the gas-phase dissociative ionization e⁻ + SeHMe → SeMe⁺ + H + 2 e⁻ was studied in r2SCAN-D4//ωB97X-D3(BJ) (remark: not checked against measurements), where its thermochemical threshold energy at 0 K equals 11.93 eV.
Within transition-state theory on optB88-vdW//r2SCAN+rVV10, the reaction MoCl5 → MoCl4* + Cl* at a full inhibitor layer of imidazole (bound by imidazole → C3H3N2* + ½ H2; 5.9 per nm²) on Mo (110), bare (1.54 nm² periodic slab, gas held at 10 Pa) (remark: not checked against measurements; each molecule is taken to wait as the bound ion; with estimated vibrations) is found to have a log10 of the reverse rate constant in s⁻¹ (400 °C) of 3.3.
Interstitial Mo in wurtzite GaN (P63mc) (net spin 2 μB at charge +4 and 3 μB at charge +3, in a metastable form at charge +4) was studied in DFT-r2SCAN (remark: one charge would lose its carrier to a band; from an extrapolated curve; such barriers missed their lab check, and real ones can be far lower), where its classical capture barrier from the configuration-coordinate curves (electron capture at charge +4) equals 0.84 eV.
Within rev-vdW-DF2, VP4 (C2/c) (remark: not checked against measurements) is found to have a harmonic free energy of formation at 200 °C (from solid V and black phosphorus) of -0.357 eV/atom, a harmonic free energy of formation at 300 °C (from solid V and black phosphorus) of -0.351 eV/atom and a harmonic free energy of formation at 400 °C (from solid V and black phosphorus) of -0.344 eV/atom.
The reaction La* + 3 HCl(g) + PEt3(g) → La vacancy holding 3 H + LaCl3(PEt3)(g) at a top La atom (originally bonded to 6 O) on bare hexagonal La2O3(0001) (1.20 nm² cell) was studied in ωB97M-V//r2SCAN+rVV10 (remark: not checked against measurements), where its overall reaction energy per atom removed equals -2.26 eV.
MgPd5P (P4/mmm) was studied in r2SCAN + Boltzmann transport (remark: this method missed its lab check), where its phonon-limited resistivity at 295 K (along a) equals 12.6 μΩ cm, its phonon-limited resistivity at 295 K (along c) equals 8.64 μΩ cm and its phonon-limited resistivity at 295 K (averaged over directions) equals 10.9 μΩ cm.
Within r2SCAN-D4//ωB97X-D3(BJ), the gas-phase ion-pair formation e⁻ + Te(OH)(OMe) → Te(OMe)⁺ + OH⁻ + e⁻ (remark: not checked against measurements) is found to have a thermochemical threshold energy at 0 K of 9.40 eV.
SrTiO$_{3}$ (perovskite) ((110) film at -3% biaxial strain, space group Imm2, pseudocubic axes a ≤ b) was studied in r2SCAN+rVV10 (remark: not checked against measurements), where its lattice constant a equals 3.880 Å, its lattice constant b equals 3.880 Å, its lattice constant c equals 3.780 Å, its volume per formula unit equals 56.84 Å³, its mean bond angle at the anions that join octahedra equals 168.8 degrees and its largest deviation of a cell angle from 90° equals 2.9 degrees.
Within scalar-relativistic Hartree-Fock, a two-atom system of uncharged O and Ru in free space (lowest potential curve found, separated-atom asymptote set to zero) (remark: not checked against measurements) is found to have an interaction energy (1 Å apart) of 36.51 eV, an interaction energy (1.1 Å apart) of 20.72 eV, an interaction energy (1.2 Å apart) of 11.66 eV, an interaction energy (1.3 Å apart) of 6.074 eV, an interaction energy (1.4 Å apart) of 2.395 eV and an interaction energy (1.5 Å apart) of 0.387 eV.
the gas-phase reaction HCl + cyclo[OSiH2OSiH2OSiH2OSiH2] → HOSiH2OSiH2OSiH2OSiH2Cl (second reactant: a molecular model of a siloxane ring of four Si; surface modeled: silica) was studied in ωB97M-V//ωB97X-D3(BJ), where its Eckart tunneling factor at the highest transition state (100 °C) equals 1, its Eckart tunneling factor at the highest transition state (200 °C) equals 1, its Eckart tunneling factor at the highest transition state (300 °C) equals 1 and its Eckart tunneling factor at the highest transition state (400 °C) equals 1.
a single Co adatom on fcc Co(100) was studied in RPBE, where its distance to the nearest Co atom (at its lowest site) equals 2.34 Å, its height above the clean surface's outermost atom (at its lowest site) equals 1.52 Å, its Bader charge (at its lowest site) equals -0.02 e and its magnitude of its Hirshfeld spin moment (at its lowest site) equals 2.09 μB.
The reaction WF6 → WF5* + F* (dissociative adsorption) on adsorbate-free (10$\bar{1}$0) surface of wurtzite-type ZnO (1.34 nm² supercell) was studied in HSE06-D3(BJ)//r2SCAN+rVV10 (remark: not checked against measurements), where its adsorption energy before reaction (negative if bound) equals -2.06 eV and its reaction energy (from the separated reactants to the product) equals -1.92 eV.